DFT results

compound  space group  method  ΔHf [eV/atom]
Mo3Al  Immm, No. 71  SevenNet-l3i5 (machine-learned potential)  -0.10